Computed values

NbCoPtAl (space group F222) / DFT-r2SCAN / volume: 14.6 Å³ per atom
V11Ir (space group Immm), (001) surface, 6.2 Å film / DFT-r2SCAN / mean distance to the nearest neighbour: 2.529 Å / distance between the film's outermost nuclei: 4.153 Å / shortest distance between two atoms: 2.484 Å
Pb$_2$HgF$_6$ (space group Immm), (110)-oriented surface, film 10.0 angstroms in thickness / PET-MAD-S 1.6 (machine-learned potential) / surface energy: 0.26 J/m²
Y$_3$C$_2$ (space group R$\bar{3}$m), (11$\bar{2}$0)-oriented surface, film 5.4 angstroms in thickness / AM05 / density of states within about 0.2 eV of the Fermi level: 0.470 states/eV per atom
CsBC$_2$F$_8$ (space group P2$_1$/m), (010)-oriented surface, film 11.3 angstroms in thickness / AM05 / calculated band gap: 6.33 eV
Sc5BiTe4 (space group C2/m), Se substituting for Te (site 1 of 2), 1 in 12 / DFT-HSE06 / substitution energy: -1.28 eV
Ca$_2$LaTaN$_4$ (space group Pmn2$_1$), neutral vacant Ta site (VTa), 32-atom supercell / DFT-PBEsol / net spin moment of the cell: 4.98 μB / largest spin moment on one atom: 0.815 μB
Ca$_2$Ni$_3$ZnSi$_4$ (space group C222), Fe incorporated on the Ni sublattice (FeNi) (4-fold site), 1 in every 9 substituted / DFT-HSE06 (remark: doubtful) / net spin moment of the cell: 2.869 μB
MgAuBiTe3 (space group P21/m) / optB86b-vdW (remark: doubtful: it includes the strain energy of another functional's geometry) / formation energy: -0.31 eV per atom
MgYPd$_2$ (space group P4/mmm), neutral vacant Mg site (VMg), 32-atom supercell / DFT-HSE06 / density of states within about 0.4 eV of the Fermi level: 0.344 states/eV per atom
TlCrC$_2$O$_6$ (space group R$\bar{3}$) / r²SCAN+rVV10 / largest spin moment on one atom: 2.578 μB
VMoIr$_6$ (space group P$\bar{6}$m2) / DFT-r2SCAN / density of states within about 0.4 eV of the Fermi level: 0.524 states/eV per atom